Formula; Symmetry; Functional; Remark; Result
Ta2Ge; No. 62; r2SCAN+rVV10; -; "ratio of the second-greatest to the greatest of the three principal plasma energies 0.97; share of sunlight that a flat surface absorbs 43 %; transmittance of daylight through a film 10 nm thick 20 %; plasmonic quality −ε1/ε2 at 1550 nm 0.00; reflectance at 1550 nm 65 %; contrast of the reflectance between polarisations at 1550 nm 11 points"
ZrVN; No. 129; r2SCAN meta-GGA; -; "ratio of the second-greatest to the greatest of the three principal plasma energies 0.98; share of sunlight that a flat surface absorbs 46 %; transmittance of daylight through a film 200 nm thick 0.00 %; plasmonic quality −ε1/ε2 at 555 nm 0.00; reflectance at 555 nm 43 %; contrast of the reflectance between polarisations at 555 nm 3 points"
Sc4SiS2; No. 63; r2SCAN meta-GGA; -; "ratio of the second-greatest to the greatest of the three principal plasma energies 0.89; share of sunlight that a flat surface absorbs 52 %; transmittance of daylight through a film 200 nm thick 0.00 %; plasmonic quality −ε1/ε2 at 555 nm 0.00; reflectance at 555 nm 39 %; contrast of the reflectance between polarisations at 555 nm 8 points"
InZr3N2; No. 194; r2SCAN meta-GGA; -; "ratio of the second-greatest to the greatest of the three principal plasma energies 1; share of sunlight that a flat surface absorbs 41 %; transmittance of daylight through a film 200 nm thick 0.00 %; plasmonic quality −ε1/ε2 at 555 nm 0.33; reflectance at 555 nm 59 %; contrast of the reflectance between polarisations at 555 nm 4 points"
La5Sn2Bi2; Cmce; r2SCAN meta-GGA; -; "ratio of the second-greatest to the greatest of the three principal plasma energies 0.92; share of sunlight that a flat surface absorbs 57 %; transmittance of daylight through a film 10 nm thick 33 %; plasmonic quality −ε1/ε2 at 633 nm 0.00; reflectance at 633 nm 39 %; contrast of the reflectance between polarisations at 633 nm 2 points"
ZrNiAl-type LaPdSn; -; r2SCAN meta-GGA; -; "ratio of the second-greatest to the greatest of the three principal plasma energies 0.60; share of sunlight that a flat surface absorbs 46 %; transmittance of daylight through a film 200 nm thick 0.00 %; plasmonic quality −ε1/ε2 at 555 nm 0.00; reflectance at 555 nm 52 %; contrast of the reflectance between polarisations at 555 nm 10 points"
YZr4N4; No. 87; r2SCAN meta-GGA; -; "ratio of the second-greatest to the greatest of the three principal plasma energies 0.77; share of sunlight that a flat surface absorbs 37 %; transmittance of daylight through a film 10 nm thick 29 %; plasmonic quality −ε1/ε2 at 633 nm 0.45; reflectance at 633 nm 63 %; contrast of the reflectance between polarisations at 633 nm 4 points"
Y3C2; No. 164; r2SCAN meta-GGA; -; "ratio of the second-greatest to the greatest of the three principal plasma energies 1; share of sunlight that a flat surface absorbs 61 %; transmittance of daylight through a film 10 nm thick 37 %; plasmonic quality −ε1/ε2 at 633 nm 0.00; reflectance at 633 nm 41 %; contrast of the reflectance between polarisations at 633 nm 3 points"
BaSnSb2; No. 140; r2SCAN+rVV10; -; "ratio of the second-greatest to the greatest of the three principal plasma energies 0.83; share of sunlight that a flat surface absorbs 58 %; transmittance of daylight through a film 10 nm thick 24 %; plasmonic quality −ε1/ε2 at 1550 nm 0.00; reflectance at 1550 nm 36 %; contrast of the reflectance between polarisations at 1550 nm 5 points"
Zr4N; No. 64; r2SCAN meta-GGA; -; "ratio of the second-greatest to the greatest of the three principal plasma energies 0.94; share of sunlight that a flat surface absorbs 44 %; transmittance of daylight through a film 10 nm thick 24 %; plasmonic quality −ε1/ε2 at 633 nm 0.00; reflectance at 633 nm 54 %; contrast of the reflectance between polarisations at 633 nm 6 points"
Pr4GaGe3; No. 25; r2SCAN meta-GGA; -; "ratio of the second-greatest to the greatest of the three principal plasma energies 0.49; share of sunlight that a flat surface absorbs 53 %; transmittance of daylight through a film 10 nm thick 28 %; plasmonic quality −ε1/ε2 at 633 nm 0.00; reflectance at 633 nm 43 %; contrast of the reflectance between polarisations at 633 nm 4 points"
Ru2FeSi; Fm-3m; r2SCAN meta-GGA; -; "ratio of the second-greatest to the greatest of the three principal plasma energies 1; share of sunlight that a flat surface absorbs 46 %; transmittance of daylight through a film 10 nm thick 16 %; plasmonic quality −ε1/ε2 at 633 nm 0.00; reflectance at 633 nm 54 %; contrast of the reflectance between polarisations at 633 nm 0 points"
La3Zn3Ga2; No. 63; r2SCAN meta-GGA; -; "ratio of the second-greatest to the greatest of the three principal plasma energies 0.92; share of sunlight that a flat surface absorbs 42 %; transmittance of daylight through a film 10 nm thick 20 %; plasmonic quality −ε1/ε2 at 633 nm 0.00; reflectance at 633 nm 57 %; contrast of the reflectance between polarisations at 633 nm 4 points"
Zr3Si; P42/n; r2SCAN meta-GGA; -; "ratio of the second-greatest to the greatest of the three principal plasma energies 0.80; share of sunlight that a flat surface absorbs 42 %; transmittance of daylight through a film 10 nm thick 25 %; plasmonic quality −ε1/ε2 at 633 nm 0.089; reflectance at 633 nm 56 %; contrast of the reflectance between polarisations at 633 nm 0 points"
Ru3Si7; No. 229; r2SCAN meta-GGA; -; "ratio of the second-greatest to the greatest of the three principal plasma energies 1; share of sunlight that a flat surface absorbs 49 %; transmittance of daylight through a film 200 nm thick 0.00 %; plasmonic quality −ε1/ε2 at 555 nm 0.00; reflectance at 555 nm 27 %; contrast of the reflectance between polarisations at 555 nm 0 points"
HfNiBi; Pmma; r2SCAN meta-GGA; -; "ratio of the second-greatest to the greatest of the three principal plasma energies 0.54; share of sunlight that a flat surface absorbs 45 %; transmittance of daylight through a film 200 nm thick 0.00 %; plasmonic quality −ε1/ε2 at 555 nm 0.00; reflectance at 555 nm 46 %; contrast of the reflectance between polarisations at 555 nm 11 points"
GeSb3Se6; R3; r2SCAN meta-GGA; -; "ratio of the second-greatest to the greatest of the three principal plasma energies 1; share of sunlight that a flat surface absorbs 60 %; plasmonic quality −ε1/ε2 at 1064 nm 0.00; reflectance at 1064 nm 33 %; contrast of the reflectance between polarisations at 1064 nm 3 points"
Sc3Cu; No. 62; r2SCAN meta-GGA; -; "ratio of the second-greatest to the greatest of the three principal plasma energies 0.76; share of sunlight that a flat surface absorbs 45 %; transmittance of daylight through a film 10 nm thick 26 %; plasmonic quality −ε1/ε2 at 633 nm 0.11; reflectance at 633 nm 56 %; contrast of the reflectance between polarisations at 633 nm 3 points"
Nb2CrB2; No. 127; r2SCAN meta-GGA; -; "ratio of the second-greatest to the greatest of the three principal plasma energies 0.88; share of sunlight that a flat surface absorbs 42 %; transmittance of daylight through a film 10 nm thick 18 %; plasmonic quality −ε1/ε2 at 633 nm 0.00; reflectance at 633 nm 55 %; contrast of the reflectance between polarisations at 633 nm 2 points"
Pd13Ge2; No. 2; r2SCAN meta-GGA; -; "ratio of the second-greatest to the greatest of the three principal plasma energies 0.95; share of sunlight that a flat surface absorbs 33 %; transmittance of daylight through a film 10 nm thick 26 %; plasmonic quality −ε1/ε2 at 532 nm 0.49; reflectance at 532 nm 60 %; contrast of the reflectance between polarisations at 532 nm 4 points"
La2Zn3Al6; No. 189; r2SCAN meta-GGA; -; "ratio of the second-greatest to the greatest of the three principal plasma energies 0.67; share of sunlight that a flat surface absorbs 41 %; transmittance of daylight through a film 10 nm thick 12 %; plasmonic quality −ε1/ε2 at 633 nm 0.00; reflectance at 633 nm 63 %; contrast of the reflectance between polarisations at 633 nm 2 points"
MnPdGe; No. 189; r2SCAN meta-GGA; -; "ratio of the second-greatest to the greatest of the three principal plasma energies 0.79; share of sunlight that a flat surface absorbs 44 %; transmittance of daylight through a film 10 nm thick 26 %; plasmonic quality −ε1/ε2 at 633 nm 0.03; reflectance at 633 nm 54 %; contrast of the reflectance between polarisations at 633 nm 5 points"
HfMo2; No. 227; r2SCAN meta-GGA; -; "ratio of the second-greatest to the greatest of the three principal plasma energies 1; share of sunlight that a flat surface absorbs 36 %; transmittance of daylight through a film 200 nm thick 0.00 %; plasmonic quality −ε1/ε2 at 555 nm 0.08; reflectance at 555 nm 64 %; contrast of the reflectance between polarisations at 555 nm 0 points"
Ca7Tl3O2; No. 65; r2SCAN meta-GGA; -; "ratio of the second-greatest to the greatest of the three principal plasma energies 0.85; share of sunlight that a flat surface absorbs 56 %; plasmonic quality −ε1/ε2 at 1550 nm 0.00; reflectance at 1550 nm 46 %; contrast of the reflectance between polarisations at 1550 nm 25 points"
Nb4SnC2; No. 63; r2SCAN meta-GGA; -; "ratio of the second-greatest to the greatest of the three principal plasma energies 0.83; share of sunlight that a flat surface absorbs 42 %; transmittance of daylight through a film 10 nm thick 23 %; plasmonic quality −ε1/ε2 at 633 nm 0.06; reflectance at 633 nm 57 %; contrast of the reflectance between polarisations at 633 nm 4 points"
Sc3Co2Ge3; No. 63; r2SCAN+rVV10; -; "ratio of the second-greatest to the greatest of the three principal plasma energies 0.44; share of sunlight that a flat surface absorbs 49 %; transmittance of daylight through a film 10 nm thick 30 %; plasmonic quality −ε1/ε2 at 633 nm 0.00; reflectance at 633 nm 49 %; contrast of the reflectance between polarisations at 633 nm 3 points"
La2Sb; No. 139; r2SCAN+rVV10; -; "ratio of the second-greatest to the greatest of the three principal plasma energies 1; share of sunlight that a flat surface absorbs 51 %; transmittance of daylight through a film 10 nm thick 36 %; plasmonic quality −ε1/ε2 at 633 nm 0.00; reflectance at 633 nm 44 %; contrast of the reflectance between polarisations at 633 nm 1 points"
TaMnPd6; No. 123; r2SCAN meta-GGA; -; "ratio of the second-greatest to the greatest of the three principal plasma energies 1; share of sunlight that a flat surface absorbs 41 %; transmittance of daylight through a film 10 nm thick 10 %; plasmonic quality −ε1/ε2 at 633 nm 0.00; reflectance at 633 nm 62 %; contrast of the reflectance between polarisations at 633 nm 0 points"
LiMn2Ni9; No. 123; r2SCAN meta-GGA; -; "ratio of the second-greatest to the greatest of the three principal plasma energies 1; share of sunlight that a flat surface absorbs 34 %; transmittance of daylight through a film 200 nm thick 0.00 %; plasmonic quality −ε1/ε2 at 555 nm 0.30; reflectance at 555 nm 61 %; contrast of the reflectance between polarisations at 555 nm 4 points"
ScTi2O5; No. 15; r2SCAN meta-GGA; only rough, in a semimetal; ratio of the second-greatest to the greatest of the three principal plasma energies 0.54
NiAs-type IrSn; -; r2SCAN meta-GGA; -; "ratio of the second-greatest to the greatest of the three principal plasma energies 1; share of sunlight that a flat surface absorbs 39 %; transmittance of daylight through a film 10 nm thick 31 %; plasmonic quality −ε1/ε2 at 633 nm 0.51; reflectance at 633 nm 59 %; contrast of the reflectance between polarisations at 633 nm 29 points"
Rh7Ir2; No. 164; r2SCAN meta-GGA; -; "ratio of the second-greatest to the greatest of the three principal plasma energies 1; share of sunlight that a flat surface absorbs 17 %; transmittance of daylight through a film 10 nm thick 9 %; plasmonic quality −ε1/ε2 at 633 nm 1.00; reflectance at 633 nm 81 %; contrast of the reflectance between polarisations at 633 nm 0 points"